First-principles data

r2SCAN meta-GGA predicts that monoclinic ScTi2Zn2 (#12) has a cell volume per atom of 16.9 Å3/atom.